Computed values

Calculations on a C atom (in C6H15NSi; bonded to H, N and 2 C; one of 2 alike) of reacted SiH3(NiPr2) (split into C6H15NSi (on Al and Ru) and 2 × H (on Ru)) on clean RuAl(110) (adsorbate coverage of 1.00 per nm²) with RPBE ΔSCF on r2SCAN+rVV10 geometries (remark: not checked against measurements; other products may be lower) yield a core-level C 1s binding-energy shift (relative to C bonded to H, N and 2 C in gaseous SiH3(NiPr2), after adding the adsorbate-free surface's work function) of -1.16 eV.
With PBEsol ΔSCF on r2SCAN+rVV10 geometries, we obtain for a C atom (in a molecule with no bond to the surface; bonded to 2 H, C and S) of intact adsorbed BuSH on amorphous SiO2 with 4.1 OH per nm² (coverage 0.69 per nm²) (remark: not checked against measurements; one small patch, and a learned potential made the glass; the surface is metastable, as it has a lower form) a core-level C 1s binding-energy shift (relative to C bonded to 2 H, C and S in gaseous BuSH) of -0.04 eV.
Calculations on a C atom (bonded to H and 2 C; one of 4 alike) of intact adsorbed InCp on amorphous InGaZnO4 bearing 6.9 OH groups per square nanometer (adsorbate coverage of 0.86 per nm²) with PBEsol ΔSCF on r2SCAN+rVV10 geometries (remark: not checked against measurements; one small patch, and a learned potential made the glass; the surface is metastable, as it has a lower form; partly dissociated, with a bond stretched by over 18%) yield a core-level C 1s binding-energy shift (relative to C bonded to H, 2 C and In in gaseous InCp) of -1.42 eV.
With PBEsol ΔSCF on r2SCAN+rVV10 geometries, we obtain for a C atom (bonded to 3 H and C; 2.9 Å above the adsorbate-free surface's top heavy atom) of intact adsorbed acetone on clean C54-TiSi2(001) (adsorbate coverage of 0.64 per nm²) (remark: not checked against measurements; the thin slab distorts; the surface is metastable, as it has a lower form) a core-level C 1s binding-energy shift (relative to C bonded to 3 H and C in gaseous acetone, after adding the adsorbate-free surface's work function) of -2.27 eV.
With HSE06 ΔSCF on r2SCAN+rVV10 geometries, we obtain for a C atom (bonded to 3 H and O; one of 3 alike) of intact adsorbed SiPh(OMe)3 on surface-hydroxylated m-HfO2(-111) (2.3 OH_t and 2.3 OH_br per nm²) (adsorbate coverage of 0.76 per nm²) (remark: not checked against measurements) a core-level C 1s binding-energy shift (relative to C bonded to 3 H and O in gaseous SiPh(OMe)3) of -0.91 eV.
Calculations on a C atom (bonded to 3 H and N; one of 2 alike) of intact adsorbed SiMe3(NMe2) on W(110) (clean surface) (adsorbate coverage of 0.88 per nm²) with PBEsol ΔSCF on r2SCAN+rVV10 geometries (remark: not checked against measurements) yield a core-level C 1s binding-energy shift (relative to C bonded to 3 H and N in gaseous SiMe3(NMe2), after adding the adsorbate-free surface's work function) of -0.59 eV.
With RPBE ΔSCF on r2SCAN+rVV10 geometries, we obtain for a C atom (bonded to 3 H and C; 3.7 Å above the adsorbate-free surface's top heavy atom) of intact adsorbed Ru(EtCp)2 on 0.25 ML O(fcc)/Ir(111)-(2×2) (adsorbate coverage of 0.98 per nm²) (remark: not checked against measurements; partly dissociated, with a bond stretched by over 18%; the hole is probably overscreened in this small cell) a core-level C 1s binding-energy shift (relative to C bonded to 3 H and C in gaseous Ru(EtCp)2, after adding the adsorbate-free surface's work function) of 0.74 eV.
With HSE06 ΔSCF on r2SCAN+rVV10 geometries, we obtain for a C atom (bonded to 2 H, C and Zn; one of 2 alike) of intact adsorbed ZnEt2 on hydroxylated α-Al2O3(0001), with 15.3 bridging OH per nm² (coverage 0.73 per nm²) (remark: not checked against measurements) a core-level C 1s binding-energy shift (relative to C bonded to 2 H, C and Zn in gaseous ZnEt2) of -1.59 eV.
With PBEsol ΔSCF on r2SCAN+rVV10 geometries, we obtain for a C atom (bonded to H and 2 C, and to 2 Ru of the surface; one of 3 alike) of intact adsorbed Mo(C6H6)2 on Ru(0001) (clean surface) (adsorbate coverage of 0.99 per nm²) (remark: not checked against measurements; partly dissociated, with a bond stretched by over 18%; at best metastable, as a reacted form is lower) a core-level C 1s binding-energy shift (relative to C bonded to H, 2 C and Mo in gaseous Mo(C6H6)2, after adding the adsorbate-free surface's work function) of 0.00 eV.
With HSE06 ΔSCF on r2SCAN+rVV10 geometries, we obtain for a C atom (in COS; bonded to O and S, and to Si of the surface) of reacted COS (inserted into a surface Si-Si bond) on H-covered Si(100)-p(2×1) with all dimers doubly occupied (one H per dimer Si) (adsorbate coverage of 0.85 per nm²) (remark: not checked against measurements; other products may be lower; less sure, as electrons probably drifted into a level that the hole pulls down) a core-level C 1s binding-energy shift (relative to C bonded to O and S in gaseous COS) of -4.24 eV.
Calculations on a C atom (in C4H8O; bonded to 3 H and C) of reacted butanal (turned into C4H10NO (with NH2 from the slab, on Si)) on (0001) surface of β-Si3N4 with NH2 and NH coverages of 6.0 and 6.0 nm⁻² (adsorbate coverage of 0.67 per nm²) with PBEsol ΔSCF on r2SCAN+rVV10 geometries (remark: not checked against measurements; other products may be lower) yield a core-level C 1s binding-energy shift (relative to C bonded to 3 H and C in gaseous butanal) of -1.24 eV.
With HSE06 ΔSCF, we obtain for a C atom (bonded to 1 C at 1.47 Å and 3 Si at 1.79 to 1.82 Å; bonded to the added C; 7.3 Å into the 4H-SiC from the interface) at interstitial C (charge -2; 6.5 Å into the 4H-SiC from the interface) in a stack of 4H-SiC(11-20) with an overlayer of SiO2 (remark: atoms' shifts narrowly missed their lab check; one small model of the interface) a core-level C 1s binding-energy shift (relative to the mean line inside the 4H-SiC without the defect) of -1.82 eV.
With r2SCAN ΔSCF on r2SCAN+rVV10 geometries, we obtain for a C atom (in C2H4; bonded to 2 H and C, and to 3 Mo of the surface) of the adsorbed product of the step Et* → CH2=CH2* + H* (earlier: Et is adsorbed alone) on Mo(110) (clean surface) (adsorbate coverage of 0.89 per nm²) (remark: not checked against measurements; the product may have lower forms) a core-level C 1s binding-energy shift (relative to C bonded to 3 H and C in gaseous C2H6, after adding the adsorbate-free surface's work function) of -1.76 eV, an initial-state part of the C 1s shift (relative to C bonded to 3 H and C in gaseous C2H6, after adding the adsorbate-free surface's work function) of 2.18 eV and a final-state (screening) part of the C 1s shift (relative to C bonded to 3 H and C in gaseous C2H6, after adding the adsorbate-free surface's work function) of -3.94 eV.
Calculations on a C atom (bonded to O and Mo; one of 4 alike) of intact adsorbed Mo(CO)6 on clean (010)-oriented NiSi surface (Pnma convention, b shorter than a and c) (adsorbate coverage of 0.89 per nm²) with RPBE ΔSCF on r2SCAN+rVV10 geometries (remark: not checked against measurements; the thin slab distorts; the surface is metastable, as it has a lower form; at best metastable, as a reacted form is lower; a bond of the surface opens) yield a core-level C 1s binding-energy shift (relative to C bonded to O and Mo in gaseous hexacarbonylmolybdenum, after adding the adsorbate-free surface's work function) of -2.56 eV.
Calculations on a C atom (bonded to H and 2 C; one of 5 alike) of intact adsorbed aniline on bare CoSi2(111), ending in a Si-Co-Si trilayer (coverage 0.91 per nm²) with r2SCAN ΔSCF on r2SCAN+rVV10 geometries (remark: not checked against measurements) yield a core-level C 1s binding-energy shift (relative to C bonded to H and 2 C in gaseous aniline, 1.39 and 1.39 Å from its heavy neighbours, after adding the adsorbate-free surface's work function) of -0.32 eV, an initial-state part of the C 1s shift (relative to C bonded to H and 2 C in gaseous aniline, 1.39 and 1.39 Å from its heavy neighbours, after adding the adsorbate-free surface's work function) of 1.72 eV and a final-state (screening) part of the C 1s shift (relative to C bonded to H and 2 C in gaseous aniline, 1.39 and 1.39 Å from its heavy neighbours, after adding the adsorbate-free surface's work function) of -2.04 eV.
Calculations on a C atom (in C6H18N3Ti; bonded to 3 H and N; one of 6 alike) of the adsorbed product of the step Ti(NMe2)4 → Ti(NMe2)3* + NMe2* on Cu(111) (clean surface) (adsorbate coverage of 1.14 per nm²) with RPBE ΔSCF on r2SCAN+rVV10 geometries (remark: not checked against measurements; the product may have lower forms) yield a core-level C 1s binding-energy shift (relative to C bonded to 3 H and N in gaseous Ti(NMe2)4, after adding the adsorbate-free surface's work function) of -0.66 eV.
With r2SCAN ΔSCF on r2SCAN+rVV10 geometries, we obtain for a C atom (in CH3; bonded to 3 H, and to Ge of the surface) of reacted AlMe3 (split into C2H6Al (on Ge) and CH3 (on Ge)) on pristine p(2×2)-reconstructed Ge(100) with buckled dimers (adsorbate coverage of 0.78 per nm²) (remark: not checked against measurements; other products may be lower) a core-level C 1s binding-energy shift (relative to C bonded to 3 H and Al in gaseous AlMe3) of -0.88 eV, an initial-state part of the C 1s shift (relative to C bonded to 3 H and Al in gaseous AlMe3) of 1.37 eV and a final-state (screening) part of the C 1s shift (relative to C bonded to 3 H and Al in gaseous AlMe3) of -2.25 eV.
Calculations on a C atom (bonded to 3 F and C; C-F 1.34 to 1.35 Å, C-C 1.51 Å) of intact adsorbed hexafluoroacetylacetone (enol) on Rh(111) (clean surface) (adsorbate coverage of 1.01 per nm²) with RPBE ΔSCF on r2SCAN+rVV10 geometries (remark: not checked against measurements) yield a core-level C 1s binding-energy shift (relative to C bonded to 3 F and C in gaseous Hhfac, 1.34, 1.34, 1.34 and 1.52 Å from its heavy neighbours, after adding the adsorbate-free surface's work function) of -2.39 eV.